Computed values

Ni3Ge in P63/mmc by PBEsol → density of states within about 0.2 eV of the Fermi level 0.665 states/eV per atom